DFT results

[HSE06] hexagonal Mg4IrPtSi2 (space group P-6m2) (remark: doubtful: it includes the strain energy of another functional's geometry): enthalpy of formation = -0.71 eV per atom
[AFQMC] rhombohedral silver aluminum diselenide (space group R-3m): E_coh = 3.588 eV per atom
[LDA+SOC] ReRh2 (space group Immm): enthalpy of formation = -0.13 eV per atom
[r²SCAN] MgAgAs-type TiPtGe (remark: doubtful): orientationally averaged electronic relative permittivity ε_r,∞ = 17.45, direction-averaged n(0) = 4.177
[r²SCAN] orthorhombic Ag2CdSnS2Se2 (space group Fmm2): enthalpy of formation = -0.44 eV per atom
[GLLB-SC] orthorhombic CdZn2SeTe2 (space group Imm2): calculated bandgap energy = 1.63 eV
[GGA-PBEsol] tetragonal ScPt6Al (space group P4/mmm) (remark: without LO-TO splitting): ω_max(Γ) = 279 cm-1
[r²SCAN+D3(BJ)] TiReS2Te2 (space group P3m1): mean density of states in a window of roughly ±0.2 eV centred on E_F = 0.743 states/eV per atom
[r²SCAN] tetragonal Cu2ZnBr4 (space group P-42m), under 3 GPa pressure: lowest ω_opt(Γ) (< 0 if imaginary) = 43.14 cm-1
[r²SCAN] rhombohedral SbAl2B2As5 (space group R3m): average volume per atom = 20.6 Å3/atom
[r²SCAN+rVV10] CsLiGeF6 (space group P312), +3% biaxial strain in the (0001) plane: strain energy E_s = 4.723 meV per atom, half-trace of the in-plane stress tensor (compression negative) = 1.467 GPa
[rMS-RPBEl] WC-type zirconium monotelluride: calculated bandgap energy = 0.00 eV